Calculated properties

Si-O bond breaking by NH$_2$O⁻(aq) in SiO$_2$ modeled as a SiF$_3$-OSi(OH)$_3$ cluster, 3 further explicit waters, etchant at 1 mol/L, associative path by ωB97M-V/SMD//B3LYP-D4 (remark: this method missed its lab check) → Δ‡G at 25 °C (greatest increase from the reactants or any preceding local minimum, counting those off the path) 54.0 kJ mol⁻¹, log10 of the per-bond transition state theory rate in s⁻¹ at 25 °C in 1 M etchant 3.3
amorphous InGaZnO$_4$ (a-InGaZnO$_4$), O atom (bonded to 2 In and 1 Ga; 3.82 Å from the defect) at an O vacancy (charge 0; the missing O was bonded to 1 Ga and 2 Zn; nearest metals Ga at 1.5 Å, Zn at 1.5 Å, Zn at 2.2 Å, Ga at 3.2 Å and Ga at 3.6 Å) by DFT-r2SCAN (remark: not checked against measurements; a learned potential made the glass; with the core hole its sign may differ) → initial-state chemical shift of the O 1s binding energy from its mean in the defect-free film -0.36 eV, initial-state O 1s core-level binding energy shift relative to the same atom in the defect-free structure 0.17 eV
4H-SiC, vacancy-vacancy pair (v$_\text{Si}$–v$_\text{C}$), on the hexagonal site of Si and the quasi-cubic site of C, net spin 1 μB at charge +1 and 2 μB at charge 0 by DD-r2SCAN + one-dimensional multiphonon theory with HSE06 coupling (remark: the spin is unsure; may be a broken-symmetry spin state; other routes probably dominate; such values missed their lab check badly, and real capture can be far faster) → direct nonradiative multiphonon hole capture cross section at T = 300 K, initial charge state 0 6.9e-20 cm²
Pt-rich antiphase boundary on (1 1 1) with displacement vector 1/2[1 0 0] in fluorite PtAl2 by LAK + Landauer transport (remark: the same calculation in r2SCAN missed its lab check on pure metals' clean boundaries) → area-specific resistance 0.862 fΩ m², ⟨R⟩, average electron reflection probability 44.4 %, conductance per area from the Landauer formula 0.5149 ×10¹⁵ S/m²
zincblende Al$_{0.67}$Sc$_{0.33}$N with 2.08% of the cations replaced by Mg and 2.08% of the anions by O, stress-free, one quasi-random Al31Sc16MgN47O cell by DFT-r2SCAN (remark: not checked against measurements) → energy relative to the wurtzite phase 106.3 meV per formula unit
N$_2$H$_4$ adsorbate on a clean TiO$_2$(101) substrate (anatase phase), coverage 0.86 per nm², intact by RPBE-D3//r2SCAN+rVV10 → adsorption energy (negative if bound) -1.28 eV
Si(001)-(2×1) slab with the remaining surface sites passivated by hydrogen, band of the antisymmetric Si-H stretch of SiH3 bonded to Ge (2 modes per cell) at the reacting site after the step Si2H6(g) → SiH3* + SiH3* (at neighbouring atoms of two dimers in one row (bare Si and bare Ge)), 2.4 nm² cell by DFT-PBEsol (remark: not checked against measurements; the product may have lower forms) → IR intensity per cell with the field normal to the surface 5.5 km/mol
clean platinum (111) surface, reaction Hf(NMe2)4 → C8H23HfN4* + H* (by C-H scission; Hf(NMe2)4 = tetrakis(dimethylamido)hafnium) at a full inhibitor layer of acetylacetone (enol) (bound by Hacac → C5H7O2* + ½ H2; 2.4 per nm²), less one molecule per cell,, 1.67 nm² cell by r2SCAN+rVV10 → reacting C–H bond distance at the saddle point 1.73 Å, reacting H–Pt bond distance at the saddle point 3.13 Å, reacting C–Pt bond distance at the saddle point 3.17 Å